DFT results

NaScAg₂Cl₆ (R3), +1.5% biaxial strain parallel to (0001), zero out-of-plane strain | LDA | E_strain 2.896 meV/atom | mean in-plane normal stress in the tension-positive convention 1.356 GPa
sodium zinc arsenate (I4̄), +1% axial strain in the [100] direction | PBEsol | E_strain 0.159 meV/atom | stress along the uniaxial loading direction (positive for tension) 0.356 GPa
SrAsH (P2₁/m), (010) plane strained biaxially by -0.8% | PBEsol | E_strain 0.656 meV/atom | mean in-plane normal stress in the tension-positive convention -0.577 GPa
magnesium dicarbide (P4₂/mnm), (110) plane strained biaxially by +1.6% | MACE-MPA-0 (machine-learned potential) | E_strain 4.270 meV/atom | mean in-plane normal stress in the tension-positive convention 3.152 GPa
Hf₃Ge₃N₈ (R3̄m), (112̄0) plane strained biaxially by +3% | PBEsol | E_strain 24.43 meV/atom | mean in-plane normal stress in the tension-positive convention 10.97 GPa
InAl₂NAs₂ (Imm2), (100) plane strained biaxially by -0.75% | r²SCAN+SOC | E_strain 1.329 meV/atom | mean in-plane normal stress in the tension-positive convention -1.450 GPa
Ti₃Ir₂Pt (P4/mmm), (001) plane strained biaxially by -1.2% | PET-OMAD-S (machine-learned potential) | E_strain 4.258 meV/atom | mean in-plane normal stress in the tension-positive convention -3.930 GPa
In₄GaAs₄Sb (I4̄m2), (001) plane strained biaxially by +1.5% | r²SCAN | E_strain 3.060 meV/atom | mean in-plane normal stress in the tension-positive convention 1.129 GPa
SrSnF₆ (P312), strained +3.6% in shear between [112̄0] and [11̄00] | PBEsol | E_strain 0.469 meV/atom | τ 0.242 GPa
barium zinc oxide (P3₁21), ε = -3% along [11̄00], all other strain components zero | rigid-ion Morse (force field) | E_strain 5.852 meV/atom | stress along the uniaxial loading direction (positive for tension) -3.743 GPa
rutile SnO2 (P42/mnm), +1.5% biaxial strain in the (100) plane, other dimensions held | PBEsol | E_strain 7.036 meV/atom | mean in-plane normal stress in the tension-positive convention 6.409 GPa
KBa₂BiO₅ (Immm), (010) plane strained biaxially by -1% | r²SCAN | E_strain 2.037 meV/atom | mean in-plane normal stress in the tension-positive convention -1.752 GPa
HgTl₂PbCl₄ (C2/m), (100) plane strained biaxially by -2% | SevenNet-l3i5 (machine-learned potential) | E_strain 1.173 meV/atom | mean in-plane normal stress in the tension-positive convention -0.285 GPa
Ga₃AlN₃As (Pm), (001) plane strained biaxially by -2.4% | HSE06 | E_strain 14.64 meV/atom | mean in-plane normal stress in the tension-positive convention -7.302 GPa
GeAs₂Te₄ (R3̄m), (0001) plane strained biaxially by +2.4% | r²SCAN+rVV10+SOC (remark: doubtful) | E_strain 9.049 meV/atom
wurtzite gallium(III) phosphide (P6₃mc), (101̄0) plane strained biaxially by +1.5% | GFN1-xTB (tight binding) | E_strain 4.395 meV/atom | mean in-plane normal stress in the tension-positive convention 2.041 GPa